First-principles data

Al₂BeSiN₄ (space group Pc) was studied in r2SCAN+rVV10, where its bulk modulus equals 223 GPa.

Ba2ZnSb2 (space group Ibam) was studied in HSE06 hybrid DFT, where its computed bandgap energy equals 0.82 eV.